Computed values

formula, symmetry, theory, result
orthorhombic ThTl₃F₇, Cmcm, DFT (r2SCAN), electron effective mass along c 0.26 m0; electron effective mass along b 1.0 m0; electron effective mass me* along the a direction 2.1 m0
NbPOCl8, Pnma, r²SCAN+rVV10, electron effective mass me* along the a direction 20 m0; electron effective mass along b 39 m0; electron effective mass along c 46 m0
monoclinic ordered Cs₀.₅K₀.₂₅Na₀.₂₅H, P2/m, DFT (r2SCAN), effective electron mass at 3° to the a* axis 0.44 m0; electron effective mass along b 0.45 m0; electron effective mass along a direction 3° from [001] 0.75 m0
rhombohedral Sc₇CBr₁₂, R3, r²SCAN+rVV10, me* in the ab plane 12 m0; electron effective mass along c 8.5 m0
AgRhCl4, C2/m, r²SCAN+rVV10, electron effective mass along b 0.69 m0; electron effective mass me* along the a direction 3.5 m0
CsNbS3, P21/m, r²SCAN+rVV10, electron effective mass along b 0.24 m0; me* at 20° from [101] 3.5 m0; me* at 21° from [101̄] 6.1 m0
monoclinic In₂Ca₃Br₈, C2/m, r²SCAN+rVV10, electron effective mass along a direction 30° from the reciprocal axis c* 0.54 m0; electron effective mass along b 0.65 m0; me* at 9° from [101̄] 1.4 m0
monoclinic Pu₂Br₂F₃, C2/m, DFT (r2SCAN), electron effective mass along a direction 7° from [001] 12 m0
Rb2Sc2ZrTe6, C2/m, r²SCAN+rVV10, electron effective mass along b 0.51 m0; electron effective mass me* along the a direction 0.53 m0; me* (⊥ ab) 2.2 m0
rhombohedral NbRbCl₆, R3̄, r²SCAN+rVV10, me* in the ab plane 3.7 m0; electron effective mass along c 4.2 m0
NaCHN4·H2O, Pmma, r²SCAN+rVV10, electron effective mass me* along the a direction 1.6 m0; electron effective mass along c 2.1 m0; electron effective mass along b 9.2 m0
tetragonal ordered Hg₀.₄Cd₀.₄Zn₀.₂Te, I4̄m2, r²SCAN+rVV10, me* in the ab plane 0.054 m0; electron effective mass along c 0.063 m0
C22H24N4O10, P-1, r²SCAN+rVV10, me* at 16° from [11̄0] 0.74 m0; me* at 13° from [110] 3.9 m0
triclinic C₃₄H₃₀N₂NiO₁₂, P1̄, r²SCAN+rVV10, me* at 8° from [110] 2.7 m0; me* at 17° from [11̄1̄] 20 m0; me* at 7° from [011̄] 26 m0
tetragonal BeZnGe₂N₄, I4̄, DFT (r2SCAN), me* in the ab plane 0.27 m0; electron effective mass along c 0.28 m0
monoclinic Cr₂ZnO₇, P2₁, DFT (r2SCAN), effective electron mass at 18° to the a* axis 4.2 m0; electron effective mass along b 6.6 m0; electron effective mass along a direction 18° from [001] 11 m0